Q: What does PET-OMAD-S (machine-learned potential) give for a neutral Au monovacancy in NiAs-type SnAu (32-atom supercell, Au-rich conditions)?
A: The E_f is 0.67 eV.

Q: What does PW91 give for a neutral As monovacancy in Al2PAs [P3m1] (biaxially strained by +1.2% in the (0001) plane, cell of 36 atoms) (remark: doubtful: the moment doesn't fit the electron count, so bands are partly filled on this k-mesh)?
A: The cell spin magnetic moment is 0.718 μB and the maximum atom-resolved spin moment is 0.034 μB.

Q: What does LAK give for a neutral interstitial Li atom in Hf3S2Se3Te [P3m1] (pure-element reservoirs, 36-atom supercell) (remark: doubtful: it includes the strain energy of another functional's geometry)?
A: The E_f is -1.19 eV.

Task: estimate the DFT (LDA) result for a substitutional Cd impurity at the Bi site in NaBiF4 (sodium bismuth tetrafluoride) [R-3m] (1 out of 4).
Answer: substitutional energy 2.48 eV